Simulation summary

[rev-vdW-DF2//r2SCAN+rVV10] pristine Rh(111), reaction [C5H14NSi]* + Ru(EtCp)2 → EtCp* + [C5H14NSi]Ru(EtCp)* (Ru(EtCp)2 = bis(ethylcyclopentadienyl)ruthenium) at a full inhibitor layer of (dimethylamino)trimethylsilane (bound by SiMe3(NMe2) → SiC5H14N* + ½ H2; 2.0 per nm²), 0.99 nm² cell (remark: not checked against measurements; from a constrained structure, not a true saddle; its electronic state is in doubt; r2SCAN+rVV10's magnetism here may be an artefact): transition-state energy relative to the separated reactants = 5.25 eV
[optB88-vdW//r2SCAN+rVV10] a-HfO₂ (6.7 OH/nm²), reaction [C6H6N]* + GaCl3 → Cl* + [C6H6N]GaCl2 at a full inhibitor layer of aniline (bound by aniline + OH* → C6H6N* + H2O; 4.2 per nm²), less one molecule per cell,, 1.19 nm² cell (remark: not checked against measurements; from a constrained structure, not a true saddle; one patch of a glass that a learned potential made): transition-state energy relative to the separated reactants = -0.65 eV, transition-state energy relative to the adsorbed state = 0.54 eV
[optB88-vdW//r2SCAN+rVV10] pristine Ru(0001), reaction RuO4 → RuO3* + O* at a full inhibitor layer of (dimethylamino)dimethyl(octyl)silane (bound by SiMe2(nOct)(NMe2) → SiC12H28N* + ½ H2; 1.9 per nm²), 1.57 nm² cell (remark: not checked against measurements; an unconfirmed saddle): transition-state energy relative to the separated reactants = -4.84 eV, transition-state energy difference between the inhibited and uninhibited surfaces (inhibited − uninhibited, each at its best site) = -0.28 eV
[HSE06-D3(BJ)//r2SCAN+rVV10] amorphous MoO₃ with an OH density of 4.1 nm⁻², as a model of native Mo oxide, reaction Mo(MeCp)(CO)2(NO) → Mo(MeCp)(CO)(NO)* + CO (Mo(MeCp)(CO)2(NO) = dicarbonyl(methylcyclopentadienyl)(nitrosyl)molybdenum), 1.46 nm² cell (remark: r2SCAN+rVV10 missed its lab check on barriers; from a constrained structure, not a true saddle; its electronic state is in doubt; one patch of a glass that a learned potential made): transition-state energy relative to the separated reactants = -0.32 eV
[optB88-vdW//r2SCAN+rVV10] a-SiO₂ (4.1 OH/nm²), reaction O-H* + Mo(MeCp)(CO)2(NO) → O-Mo(CO)2(NO)* + MeCpH (Mo(MeCp)(CO)2(NO) = dicarbonyl(methylcyclopentadienyl)(nitrosyl)molybdenum) at a full inhibitor layer of acetic acid (bound by AcOH + OH* → C2H3O2* + H2O; 3.4 per nm²), 1.45 nm² cell (remark: not checked against measurements; one patch of a glass that a learned potential made; the slab has a lower form): transition-state energy relative to the separated reactants = 1.55 eV, transition-state energy relative to the adsorbed state = 2.51 eV, transition-state energy difference between the inhibited and uninhibited surfaces (inhibited − uninhibited, each at its best site) = 1.13 eV, ΔE, separated reactants → adsorbed products = 0.08 eV, ΔE_rxn (separated reactants → separated products) = 0.78 eV
[rev-vdW-DF2//r2SCAN+rVV10] pristine Cu(111), reaction [C4H9S]* + AlH3(NMe3) → H* + [C4H9S]AlH2(NMe3) (AlH3(NMe3) = trihydrido(trimethylamine)aluminium) at a full inhibitor layer of butanethiol (bound by BuSH → C4H9S* + ½ H2; 6.1 per nm²), less one molecule per cell,, 1.48 nm² cell (remark: not checked against measurements; the top may be a constrained point on the way into the layer): transition-state energy relative to the separated reactants = 0.09 eV
[rev-vdW-DF2//r2SCAN+rVV10] bare Mo(110), reaction [C4H9S]* + Ta(NtBu)(NMe2)3 → NMe2* + [C4H9S]Ta(NtBu)(NMe2)2 (Ta(NtBu)(NMe2)3 = (tert-butylimido)tris(dimethylamido)tantalum) at a full inhibitor layer of butanethiol (bound by BuSH → C4H9S* + ½ H2; 5.9 per nm²), less one molecule per cell,, 1.54 nm² cell (remark: not checked against measurements; a structure isn't fully relaxed; a surface atom is drawn up, over an unknown barrier; from a constrained structure, not a true saddle): transition-state energy relative to the separated reactants = 6.19 eV
[HSE06-D3(BJ)//r2SCAN+rVV10 with a ωB97M-V cluster correction] (110)-oriented silicon terminated with one hydrogen per topmost surface atom, reaction Si-H* + RuO4 → Si-(RuO4·H)*, 1.25 nm² cell (remark: r2SCAN+rVV10 missed its lab check on barriers; a lower path may exist): transition-state energy relative to the separated reactants = 0.00 eV
[rev-vdW-DF2//r2SCAN+rVV10] bare TiN(100), reaction MoCl5 → MoCl4* + Cl* at a full inhibitor layer of 1,2-ethanedithiol (bound by ethanedithiol → C2H5S2* + ½ H2; 3.4 per nm²), 1.78 nm² cell (remark: not checked against measurements; other bonds change too; the inhibitors move aside, over an unknown barrier; the reference layer relaxed to a lower form; the top may be a constrained point on the way into the layer): transition-state energy relative to the separated reactants = -1.04 eV, transition-state energy difference between the inhibited and uninhibited surfaces (inhibited − uninhibited, each at its best site) = 3.78 eV
[r2SCAN+rVV10] pristine W(110), reaction MoOF4 → MoF4* + O* at a full inhibitor layer of aniline (bound by aniline → C6H6N* + ½ H2; 2.7 per nm²), less one molecule per cell,, 1.48 nm² cell (remark: not checked against measurements; from a constrained structure, not a true saddle): transition-state energy relative to the separated reactants = -4.62 eV, transition-state energy difference between the inhibited and uninhibited surfaces (inhibited − uninhibited, each at its best site) = -0.35 eV
[optB88-vdW//r2SCAN+rVV10] a-Al₂O₃ (F coverage: 7.2 nm⁻²), reaction F* + MoCl5 → Cl* + MoFCl4 at a full inhibitor layer of aniline (bound by aniline → aniline*; 0.9 per nm²), 1.11 nm² cell (remark: not checked against measurements; from a constrained structure, not a true saddle; one patch of a glass that a learned potential made; the products lie above the transition state; the slab has a lower form): transition-state energy relative to the separated reactants = -0.48 eV, transition-state energy difference between the inhibited and uninhibited surfaces (inhibited − uninhibited, each at its best site) = 0.08 eV
[RPBE//r2SCAN+rVV10] pristine Pt(111), reaction Ru(EtCp)(dmpd) → Ru(EtCp)* + dmpd* (Ru(EtCp)(dmpd) = (2,4-dimethylpentadienyl)(ethylcyclopentadienyl)ruthenium), 1.07 nm² cell (remark: r2SCAN+rVV10 missed its lab check on barriers; a higher saddle may lie on the way; crowded by its periodic images; its electronic state is in doubt; the saddle may be that of another motion): transition-state energy relative to the separated reactants = 1.48 eV